First-principles data

Task: estimate the transition-state theory on ωB97M-V//r²SCAN+rVV10 result for the reaction GeH4(g) + H* → GeH3* + H2(g) (exchange with a surface group; the two bonds swap partners) at a surface Si atom on Si(001)-(2×1):H at an in-plane strain of −3.0% (2.22 nm² cell) (remark: not checked against measurements; a lower path may exist).
Answer: log rate (base 10, s⁻¹ per free site) with the gas at 1 Torr as the initial state, at 400 °C -17.0, log rate (base 10, s⁻¹ per free site) with the gas at 1 Torr as the initial state, at 600 °C -12.2, log rate (base 10, s⁻¹ per free site) with the gas at 1 Torr as the initial state, at 800 °C -9.1, log rate (base 10, s⁻¹ per free site) with the gas at 1 Torr as the initial state, at 1000 °C -7.0 and lg(k/s⁻¹), adsorbed state → TS, at 400 °C -9.4

Task: estimate the transition-state theory on rev-vdW-DF2//r²SCAN+rVV10 result for the etch step (*O)Si(OH)3 + H2O(g) → *OH + Si(OH)4(g) (H2O breaking the last Si-O back bond; once the site has reacted with 2 H2O) on a-SiO₂ surface with OH coverage of 4.1 nm⁻² (at the Si that starts bonded to O at 1.61, O at 1.61, O at 1.63 and O at 1.65 Å, whose 1.63 Å bond breaks, 1.45 nm² cell) (remark: r2SCAN+rVV10 missed its lab check on barriers; one patch of a glass that a learned potential made; one site of one small amorphous model; the surface is metastable, as it has a lower form).
Answer: log10 of the rate of passage through the TS in s⁻¹ per free site from the gas-phase reactant at 1 Torr and 250 °C -6.3, log10 of the rate of passage through the TS in s⁻¹ per free site from the gas-phase reactant at 1 Torr and 600 °C -2.9, log₁₀[k(25 °C)/s⁻¹] for reaction from the adsorbed complex -13.2, log₁₀[k(250 °C)/s⁻¹] for reaction from the adsorbed complex -2.5 and log₁₀[k(600 °C)/s⁻¹] for reaction from the adsorbed complex 3.1

Task: estimate the transition-state theory on rev-vdW-DF2//r²SCAN+rVV10 result for the ligand transfer F* + TiCl4 → Cl* + TiFCl3, which hands Cl to a top Zr atom (originally bonded to 6 F) on β-ZrF₄ (100) surface (1.54 nm² cell) (remark: r2SCAN+rVV10 missed its lab check on barriers; a higher saddle may lie on the way; a lower path may exist; the products lie above the transition state; the saddle may be that of another motion).
Answer: lg(r/s⁻¹) per free surface site at 150 °C, starting from the gas at a pressure of 1 Torr 1.1, lg(r/s⁻¹) per free surface site at 250 °C, starting from the gas at a pressure of 1 Torr 0.9, lg(r/s⁻¹) per free surface site at 350 °C, starting from the gas at a pressure of 1 Torr 0.8, log10 of the rate coefficient in s⁻¹ for crossing the activation barrier from the adsorbed state, 150 °C 8.6, log10 of the rate coefficient in s⁻¹ for crossing the activation barrier from the adsorbed state, 250 °C 9.4 and log10 of the rate coefficient in s⁻¹ for crossing the activation barrier from the adsorbed state, 350 °C 10.0

Task: estimate the transition-state theory on r²SCAN+rVV10 result for the reaction H(g) + CH3* → CH2* + H2(g) (abstraction by a radical) at a surface C atom on otherwise H-covered 4H-SiC(0001̄) (a neighbouring C bears H, 0.98 nm² cell) (remark: this method missed its lab check on barriers).
Answer: log rate (base 10, s⁻¹ per free site) with the gas at 1 Torr as the initial state, at 1100 °C 5.4

Q: What does transition-state theory on HSE06-D3(BJ)//r²SCAN+rVV10 with a ωB97M-V cluster correction give for the etch step (*Ge)2GeCl2 + HCl(g) → (*Ge)GeCl3 + *GeH (HCl breaking the Ge-Ge back bond; once the site has reacted with 1 HCl) on Ge(100)-(2×1), with one Cl on each dimer atom (1.28 nm² cell) (remark: r2SCAN+rVV10 missed its lab check on barriers; includes the strain of a crowded layer)?
A: The lg(r/s⁻¹) per free surface site at 25 °C, starting from the gas at a pressure of 1 Torr is -26.0, the lg(r/s⁻¹) per free surface site at 250 °C, starting from the gas at a pressure of 1 Torr is -13.6, the lg(r/s⁻¹) per free surface site at 600 °C, starting from the gas at a pressure of 1 Torr is -6.9, the log10 of the rate coefficient in s⁻¹ for crossing the activation barrier from the adsorbed state, 25 °C is -19.9 and the log10 of the rate coefficient in s⁻¹ for crossing the activation barrier from the adsorbed state, 250 °C is -6.6.

Task: estimate the transition-state theory on rev-vdW-DF2//r²SCAN+rVV10 result for the ligand transfer F* + SiHCl(CH3)2 → Cl* + SiHF(CH3)2, which hands Cl to the added Hf atom (originally bonded to 6 F) on HfF4(100) with one added HfF4 unit (1.52 nm² cell) (remark: r2SCAN+rVV10 missed its lab check on barriers).
Answer: lg(r/s⁻¹) per free surface site at 150 °C, starting from the gas at a pressure of 1 Torr -1.8, lg(r/s⁻¹) per free surface site at 250 °C, starting from the gas at a pressure of 1 Torr -1.5, lg(r/s⁻¹) per free surface site at 350 °C, starting from the gas at a pressure of 1 Torr -1.2, log10 of the rate coefficient in s⁻¹ for crossing the activation barrier from the adsorbed state, 150 °C 3.8, log10 of the rate coefficient in s⁻¹ for crossing the activation barrier from the adsorbed state, 250 °C 5.4 and log10 of the rate coefficient in s⁻¹ for crossing the activation barrier from the adsorbed state, 350 °C 6.5

Task: estimate the transition-state theory on ωB97M-V//r²SCAN+rVV10 result for the etch step *Zr + *OH + HBr(g) → *Zr-Br + H2O(g) (HBr turning OH into H2O; once the site has reacted with 1 HBr) on clean monoclinic ZrO₂(1̄11) surface (1.33 nm² cell) (remark: not checked against measurements).
Answer: lg(r/s⁻¹) per free surface site at 600 °C, starting from the gas at a pressure of 1 Torr 4.2, log10 of the rate coefficient in s⁻¹ for crossing the activation barrier from the adsorbed state, 25 °C 9.9, log10 of the rate coefficient in s⁻¹ for crossing the activation barrier from the adsorbed state, 250 °C 10.8 and log10 of the rate coefficient in s⁻¹ for crossing the activation barrier from the adsorbed state, 600 °C 11.3

Task: estimate the transition-state theory on HSE06-D3(BJ)//r²SCAN+rVV10 result for the etch step (*N)3SiF + HF(g) → (*N)2SiF2 + *NH (HF breaking the Si-N back bond) on amorphous Si3N4 with 4.3 F and 4.3 NH per nm² (at the Si that starts bonded to F at 1.58, N at 1.73, N at 1.77 and N at 1.80 Å, whose 1.80 Å bond breaks, 1.16 nm² cell) (remark: r2SCAN+rVV10 missed its lab check on barriers; its edge-sharing tetrahedra may be unusually reactive; one patch of a glass that a learned potential made; one site of one small amorphous model; the surface is metastable, as it has a lower form).
Answer: log10 of the rate of passage through the TS in s⁻¹ per free site from the gas-phase reactant at 1 Torr and 25 °C -8.5, log10 of the rate of passage through the TS in s⁻¹ per free site from the gas-phase reactant at 1 Torr and 250 °C -3.8, log10 of the rate of passage through the TS in s⁻¹ per free site from the gas-phase reactant at 1 Torr and 600 °C -1.3, log₁₀[k(25 °C)/s⁻¹] for reaction from the adsorbed complex -6.1, log₁₀[k(250 °C)/s⁻¹] for reaction from the adsorbed complex 1.6 and log₁₀[k(600 °C)/s⁻¹] for reaction from the adsorbed complex 5.6